First-principles data

amorphous In-Ga-Zn-O (In:Ga:Zn = 4:2:3), Ga atom (bonded to 4 O at 1.83 to 1.88 Å), defect-free, quenched sample 2 / r²SCAN with semicore states (remark: such values missed their lab check; a learned potential made the glass) / gallium-71 quadrupolar coupling C_Q: 7.0 MHz
amorphous Ga2O3, Ga atom (bonded to 5 O; 3.90 Å from the defect) at an O vacancy (charge 0; the missing O was bonded to 3 Ga; nearest metals Ga at 1.1 Å, Ga at 1.7 Å, Ga at 2.6 Å, Ga at 3.1 Å and Ga at 3.5 Å) / DFT-r2SCAN (remark: such values missed their lab check; a learned potential made the glass) / gallium-71 quadrupolar coupling C_Q: 10.9 MHz / EFG asymmetry parameter η: 0.45
amorphous InGaZnO4 (a-InGaZnO4), Ga atom (bonded to 5 O; 3.89 Å from the defect) at an O vacancy holding one H (charge -1; as H on metal; the missing O was bonded to 2 In and 1 Ga; nearest metals In at 1.9 Å, In at 2.5 Å, Ga at 3.1 Å, Ga at 3.7 Å and Ga at 3.8 Å) / DFT-r2SCAN (remark: such values missed their lab check; a learned potential made the glass; it may ionize in a larger cell; metals trap two of the electrons, and in HSE06 such forms are almost never as stable as charge +1) / gallium-71 quadrupolar coupling C_Q: 17.9 MHz / EFG asymmetry parameter η: 0.34
amorphous In-Ga-Zn-O (In:Ga:Zn = 1:4:1), Ga atom (bonded to 4 O at 1.80 to 2.00 Å), defect-free, quenched sample 2 / r²SCAN with semicore states (remark: such values missed their lab check; a learned potential made the glass; the sign means little, as η is near 1) / gallium-71 quadrupolar coupling C_Q: -28.0 MHz
amorphous In-Ga-Zn oxide (In:Ga:Zn = 1:1:2), Ga atom (bonded to 4 O at 1.82 to 1.88 Å), defect-free, quenched sample 4 / r²SCAN with semicore states (remark: such values missed their lab check; a learned potential made the glass) / gallium-71 quadrupolar coupling C_Q: -16.1 MHz
amorphous In-Ga-Zn oxide (In:Ga:Zn = 1:2:1), Ga atom (bonded to 5 O; 3.27 Å from the defect) at an O vacancy (charge +2; the missing O was bonded to 2 Ga and 1 Zn; nearest metals Zn at 2.1 Å, Ga at 2.7 Å, Ga at 2.9 Å, Ga at 3.3 Å and Ga at 3.3 Å) / HSE06 on r²SCAN geometries (remark: such values missed their lab check; a learned potential made the glass; includes a lasting rearrangement of the glass) / gallium-71 quadrupolar coupling C_Q: 11.2 MHz
amorphous In-Ga-Zn-O (In:Ga:Zn = 1:1:4), Ga atom (bonded to 4 O; 3.53 Å from the defect) at interstitial H (charge -1; as a hydroxyl; nearest metals Zn at 2.2 Å, Zn at 2.7 Å, In at 2.7 Å, Zn at 2.7 Å and Zn at 2.8 Å) / LAK on r²SCAN geometries (remark: such values missed their lab check; a learned potential made the glass; it may ionize in a larger cell; metals trap two of the electrons, and in HSE06 such forms are almost never as stable as charge +1) / gallium-71 quadrupolar coupling C_Q: 15.0 MHz
amorphous In-Ga oxide (In:Ga = 1:2), Ga atom (with a share of the trapped electrons; neighbours O at 1.86, 1.96, 2.01 and 2.14 Å; nearest metal In at 2.91 Å; 1.93 Å from the defect) at an O vacancy (charge 0; the missing O was bonded to 1 In and 3 Ga; nearest metals In at 1.8 Å, Ga at 1.9 Å, Ga at 2.3 Å, Ga at 2.3 Å and Ga at 3.2 Å) / DFT-r2SCAN (remark: such values missed their lab check; a learned potential made the glass) / gallium-71 quadrupolar coupling C_Q: -17.9 MHz / EFG asymmetry parameter η: 0.67
amorphous In-Ga-Zn oxide (In:Ga:Zn = 2:1:1), Ga atom (bonded to 4 O; 3.71 Å from the defect) at an O vacancy holding one H (charge +1; as H on metal; the missing O was bonded to 1 In, 1 Ga and 1 Zn; nearest metals Ga at 1.8 Å, In at 2.3 Å, Zn at 2.6 Å, Ga at 3.3 Å and Zn at 3.5 Å) / DFT-r2SCAN (remark: such values missed their lab check; a learned potential made the glass; the sign means little, as η is near 1) / gallium-71 quadrupolar coupling C_Q: 12.7 MHz / EFG asymmetry parameter η: 0.97
amorphous indium-gallium oxide (3:1 In:Ga), Ga atom (bonded to 4 O; 2.82 Å from the defect) at an O vacancy holding two H (charge 0; as two H on metals; the missing O was bonded to 1 In and 2 Ga; nearest metals Ga at 1.8 Å, In at 2.2 Å, Ga at 2.5 Å, Ga at 2.9 Å and Ga at 3.5 Å) / DFT-r2SCAN (remark: such values missed their lab check; a learned potential made the glass; the sign means little, as η is near 1) / gallium-71 quadrupolar coupling C_Q: -10.0 MHz / EFG asymmetry parameter η: 0.93
amorphous In-Ga-Zn oxide (In:Ga:Zn = 1:3:6), Ga atom (bonded to 5 O; to 4 O without the defect; 2.36 Å from the defect) at an O vacancy holding two H (charge +2; as one H on metal and a hydroxyl; the missing O was bonded to 1 In, 1 Ga and 1 Zn; nearest metals Ga at 2.1 Å, Zn at 2.5 Å, In at 2.7 Å, Zn at 3.3 Å and Ga at 3.5 Å) / DFT-r2SCAN (remark: such values missed their lab check; a learned potential made the glass) / gallium-71 quadrupolar coupling C_Q: 26.2 MHz / EFG asymmetry parameter η: 0.26
amorphous In-Ga oxide (In:Ga = 1:1), Ga atom (bonded to 4 O; 3.99 Å from the defect) at interstitial H (charge +1; as a hydroxyl; nearest metals Ga at 2.4 Å, In at 2.6 Å, Ga at 2.9 Å, In at 3.0 Å and In at 3.2 Å) / HSE06 on r²SCAN geometries (remark: such values missed their lab check; a learned potential made the glass) / gallium-71 quadrupolar coupling C_Q: -19.5 MHz
amorphous indium-gallium oxide (2:1 In:Ga), Ga atom (bonded to 5 O; 3.06 Å from the defect) at an O vacancy holding one H (charge +1; as H on metal; the missing O was bonded to 2 In and 1 Ga; nearest metals In at 2.0 Å, In at 2.1 Å, Ga at 2.8 Å, In at 3.1 Å and Ga at 3.2 Å) / HSE06 on r²SCAN geometries (remark: such values missed their lab check; a learned potential made the glass; includes a lasting rearrangement of the glass) / gallium-71 quadrupolar coupling C_Q: -8.3 MHz
amorphous In-Ga-Zn-O (In:Ga:Zn = 2:3:1), Ga atom (bonded to 4 O; 3.56 Å from the defect) at interstitial H (charge -1; as H on metal; nearest metals Zn at 1.6 Å, Ga at 2.6 Å, Ga at 2.7 Å, Ga at 3.1 Å and Ga at 3.1 Å) / DFT-r2SCAN (remark: such values missed their lab check; a learned potential made the glass; usually not the lowest form at this charge) / gallium-71 quadrupolar coupling C_Q: -19.8 MHz / EFG asymmetry parameter η: 0.16
amorphous In-Ga-Zn-O (In:Ga:Zn = 1:3:2), Ga atom (bonded to 4 O; 3.66 Å from the defect) at an O vacancy holding one H (charge -1; as H on metal; the missing O was bonded to 1 Ga and 3 Zn; nearest metals Ga at 1.6 Å, Zn at 1.6 Å, Ga at 2.0 Å, Ga at 3.2 Å and Ga at 3.3 Å) / HSE06 on r²SCAN geometries (remark: such values missed their lab check; a learned potential made the glass; it may ionize in a larger cell; metals trap two of the electrons, and in HSE06 such forms are almost never as stable as charge +1) / gallium-71 quadrupolar coupling C_Q: 14.6 MHz
amorphous Ga-Zn oxide (Ga:Zn = 5:1), Ga atom (bonded to 5 O; 2.49 Å from the defect) at interstitial H (charge +1; as a hydroxyl; nearest metals Ga at 2.5 Å, Ga at 2.5 Å, Zn at 2.5 Å, Zn at 2.5 Å and Ga at 2.6 Å) / DFT-r2SCAN (remark: such values missed their lab check; a learned potential made the glass; includes a lasting rearrangement of the glass; the sign means little, as η is near 1) / gallium-71 quadrupolar coupling C_Q: -25.2 MHz / EFG asymmetry parameter η: 0.92
amorphous In-Ga-Zn oxide (In:Ga:Zn = 5:1:6), Ga atom (bonded to 4 O; 2.68 Å from the defect) at interstitial H (charge -1; as a hydroxyl; nearest metals Zn at 2.5 Å, In at 2.6 Å, In at 2.6 Å, Ga at 2.7 Å and Zn at 2.9 Å) / LAK on r²SCAN geometries (remark: such values missed their lab check; a learned potential made the glass; it may ionize in a larger cell; metals trap two of the electrons, and in HSE06 such forms are almost never as stable as charge +1) / gallium-71 quadrupolar coupling C_Q: 16.7 MHz
amorphous gallium-zinc oxide (1:2 Ga:Zn), Ga atom (bonded to 4 O; 2.29 Å from the defect) at interstitial H (charge -1; as a hydroxyl; nearest metals Ga at 2.3 Å, Zn at 2.4 Å, Ga at 2.7 Å, Ga at 2.8 Å and Zn at 2.9 Å) / DFT-r2SCAN (remark: such values missed their lab check; a learned potential made the glass; metals trap two of the electrons, and in HSE06 such forms are almost never as stable as charge +1) / gallium-71 quadrupolar coupling C_Q: 21.0 MHz / EFG asymmetry parameter η: 0.86
amorphous In-Ga-Zn-O (In:Ga:Zn = 3:1:1), Ga atom (bonded to 4 O; 3.17 Å from the defect) at an O vacancy holding one H (charge +1; as H on metal; the missing O was bonded to 3 In; nearest metals In at 2.1 Å, In at 2.1 Å, In at 2.1 Å, Ga at 3.5 Å and In at 3.8 Å) / LAK on r²SCAN geometries (remark: such values missed their lab check; a learned potential made the glass) / gallium-71 quadrupolar coupling C_Q: -18.5 MHz
amorphous gallium-zinc oxide (2:1 Ga:Zn), Ga atom (bonded to 5 O; to 4 O without the defect; 2.67 Å from the defect) at interstitial H (charge +1; as a hydroxyl; nearest metals Zn at 2.2 Å, Zn at 2.4 Å, Zn at 2.5 Å, Ga at 2.7 Å and Zn at 2.9 Å) / LAK on r²SCAN geometries (remark: such values missed their lab check; a learned potential made the glass) / gallium-71 quadrupolar coupling C_Q: 14.5 MHz
amorphous In-Ga-Zn-O (In:Ga:Zn = 3:2:1), Ga atom (bonded to 4 O; 2.90 Å from the defect) at an O vacancy (charge +2; the missing O was bonded to 2 In and 1 Zn; nearest metals In at 2.3 Å, In at 2.6 Å, Zn at 2.8 Å, Ga at 2.9 Å and Ga at 3.4 Å) / HSE06 on r²SCAN geometries (remark: such values missed their lab check; a learned potential made the glass) / gallium-71 quadrupolar coupling C_Q: -21.0 MHz
amorphous gallium-zinc oxide (1:1 Ga:Zn), Ga atom (bonded to 4 O; 3.58 Å from the defect) at interstitial H (charge -1; as H on metal; nearest metals Zn at 1.7 Å, Zn at 1.8 Å, Ga at 2.5 Å, Zn at 3.1 Å and Ga at 3.3 Å) / HSE06 on r²SCAN geometries (remark: such values missed their lab check; a learned potential made the glass; usually not the lowest form at this charge) / gallium-71 quadrupolar coupling C_Q: 13.0 MHz
amorphous In-Ga-Zn-O (In:Ga:Zn = 2:2:1), Ga atom (bonded to 4 O; 3.41 Å from the defect) at interstitial H (charge +1; as a hydroxyl; nearest metals Ga at 2.4 Å, Zn at 2.5 Å, Ga at 2.5 Å, Ga at 2.8 Å and In at 2.9 Å) / HSE06 on r²SCAN geometries (remark: such values missed their lab check; a learned potential made the glass; includes a lasting rearrangement of the glass) / gallium-71 quadrupolar coupling C_Q: -15.0 MHz